{"compound": "Ga2AlSb3", "space_group": "C2/m, #12", "method": "r²SCAN+D4", "density of electronic states g(E) within roughly 0.2 eV on either side of the Fermi level [states/eV per atom]": 0.331}
{"compound": "B20 CoGe", "system": "pressure: 6 GPa", "method": "DFT-PBEsol", "mean atomic volume [Å³/atom]": 11.5}
{"compound": "Mn", "space_group": "Fmmm", "system": "at 5 GPa", "method": "DFT-PBEsol", "calculated bandgap [eV]": 0.00, "experiment": "Mn (phase not stated) at ambient pressure: band gap = 0 eV (a metal, no gap)"}
{"compound": "fluorite TiO2", "method": "DFT (r2SCAN)", "hole conductivity effective mass (directional harmonic mean) [m_e]": 0.572, "experiment": "TiO2 (anatase, I41/amd): hole mass = 0.8 m_e (298 K)"}